Simulation summary

Compound & Space group & System & Method & Remark & Result \\
\hline
Cs2NiBr5 & I4mm & - & DFT (PBEsol) & doubtful: the gap is so narrow that the bands may be inverted & harmonic average of the effective mass of holes over crystal directions 1.306 m₀ \\
Ag2Pb2Se3 & C2/m & - & DFT (r2SCAN) & - & harmonic average of the effective mass of holes over crystal directions 0.442 m₀ \\
Na3ReO4 & I-42m & - & DFT (r2SCAN) & - & harmonic average of the effective mass of holes over crystal directions 5.680 m₀ \\
CdS$_3$Zn$_2$ & P3m1 & under biaxial strain of +1.6% in the (11$\bar{2}$0) plane & DFT (PBEsol) & - & harmonic average of the effective mass of holes over crystal directions 0.391 m₀; elastic strain energy 3.820 meV atom⁻¹; ⟨σ$_∥$⟩ (tension positive) 1.977 GPa \\
Cd$_3$HgSe$_5$TeZn$_2$ & Cm & - & DFT (PBEsol) & doubtful: the gap is so narrow that the bands may be inverted & harmonic average of the effective mass of holes over crystal directions 0.077 m₀ \\
Ga$_2$GeRb$_2$Si & P$\bar{6}$m2 & - & SCAN & doubtful: the gap is so narrow that the bands may be inverted & harmonic average of the effective mass of holes over crystal directions 0.054 m₀ \\
Br$_2$Li$_4$NNa & R$\bar{3}$m & - & r2SCAN+D4 & - & harmonic average of the effective mass of holes over crystal directions 1.129 m₀ \\
ORa$_2$Rb$_2$S$_2$ & Cm & - & DFT (PBEsol) & doubtful & harmonic average of the effective mass of holes over crystal directions 1.178 m₀ \\
Cd3As2O8 & P-1 & - & r2SCAN+rVV10 & - & harmonic average of the effective mass of holes over crystal directions 1.690 m₀ \\
B$_4$C$_4$CdMg & P2/m & - & SOGGA & - & harmonic average of the effective mass of holes over crystal directions 0.905 m₀; highest zone-center phonon frequency of the computed cell 1148 cm^-1 \\
GeHfIrLi & F$\bar{4}$3m & - & HLE17 & doubtful & harmonic average of the effective mass of holes over crystal directions 0.751 m₀ \\
orthorhombic Cd3SSeTe & Imm2, No. 44 & - & DFT (PBEsol) & - & harmonic average of the effective mass of holes over crystal directions 0.148 m₀; Hill shear modulus 15.21 GPa; VRH-averaged elastic modulus E 41.48 GPa; isotropic Poisson ratio (VRH) 0.363; polycrystalline P-wave velocity 3.577 km s⁻¹ \\
PTaO4 & Cm & - & vdW-DF-cx & - & harmonic average of the effective mass of holes over crystal directions 1.752 m₀ \\
La2SeO5 & Aem2 & - & HSE06+D3(BJ) & doubtful & harmonic average of the effective mass of holes over crystal directions 2.662 m₀ \\
Hg$_2$Mg$_2$SeTe$_3$ & P$\bar{4}$m2 & - & DFT (r2SCAN) & - & harmonic average of the effective mass of holes over crystal directions 0.259 m₀ \\
BrHfI$_5$Na$_2$ & I4mm & - & r2SCAN+SOC & - & harmonic average of the effective mass of holes over crystal directions 0.980 m₀ \\
AgTe$_2$Y & P2$_1$2$_1$2$_1$ & - & vdW-DF2 & - & harmonic average of the effective mass of holes over crystal directions 0.485 m₀ \\
AlGeRe & P4/nmm & - & DFT (r2SCAN) & doubtful & harmonic average of the effective mass of holes over crystal directions 0.250 m₀ \\
Ga$_2$MgS$_4$ & Cmcm & - & rMS-RPBEl & - & harmonic average of the effective mass of holes over crystal directions 0.599 m₀ \\
MgZn4Se2STe2 & Cm & - & DFT (r2SCAN) & doubtful & harmonic average of the effective mass of holes over crystal directions 0.325 m₀ \\
RaPbSO6 & P312 & - & r2SCAN+rVV10 & doubtful & harmonic average of the effective mass of holes over crystal directions 5.092 m₀ \\
BeZn3S4 & P3m1 & - & DFT (PBEsol) & - & harmonic average of the effective mass of holes over crystal directions 0.489 m₀; Hill shear modulus 37.82 GPa; VRH-averaged elastic modulus E 98.31 GPa; single-crystal elastic constant C11 130.7 GPa; single-crystal elastic constant C12 58.53 GPa \\
CdHg$_3$STe$_4$Zn & Cm & - & HISS+SOC & - & harmonic average of the effective mass of holes over crystal directions 0.119 m₀ \\
AsB$_4$PSb$_2$ & Amm2 & - & DFT (PBEsol) & - & harmonic average of the effective mass of holes over crystal directions 0.232 m₀; Hill shear modulus 106.0 GPa; VRH-averaged elastic modulus E 248.3 GPa; isotropic Poisson ratio (VRH) 0.171; estimated Vickers hardness (empirical correlation) 16.01 GPa \\
BaMgSb$_2$Sr & Cmc2$_1$ & - & DFT (r2SCAN) & - & harmonic average of the effective mass of holes over crystal directions 0.388 m₀ \\
LiZrPdIn & F-43m & - & TASK & - & harmonic average of the effective mass of holes over crystal directions 0.572 m₀ \\
LiTiNO & Pmmn & - & DFT-LDA & - & harmonic average of the effective mass of holes over crystal directions 0.364 m₀ \\
CdF$_6$Si & R$\bar{3}$ & - & vdW-DF3-opt1 & doubtful & harmonic average of the effective mass of holes over crystal directions 2.526 m₀ \\
Ag$_2$Lu$_2$O$_5$Se$_2$Sr$_3$ & I4/mmm & - & DFT-LDA & - & harmonic average of the effective mass of holes over crystal directions 0.630 m₀ \\
Ag$_2$Cl$_6$SnSr & R3 & - & DFT (r2SCAN) & doubtful & harmonic average of the effective mass of holes over crystal directions 1.634 m₀ \\
HfLiNO & P$\bar{6}$m2 & - & DFT (PBEsol) & - & harmonic average of the effective mass of holes over crystal directions 1.222 m₀; Hill shear modulus 69.35 GPa; VRH-averaged elastic modulus E 183.9 GPa; single-crystal elastic constant C11 236.3 GPa; single-crystal elastic constant C12 185.3 GPa \\
ordered SrSe$_{0.25}$S$_{0.75}$ & Cmmm & - & LDA+SOC & - & harmonic average of the effective mass of holes over crystal directions 0.477 m₀; Hill shear modulus 35.50 GPa; VRH-averaged elastic modulus E 87.96 GPa; highest zone-center phonon frequency of the computed cell 239.4 cm^-1; isotropic Poisson ratio (VRH) 0.239; polycrystalline P-wave velocity 5.008 km s⁻¹ \\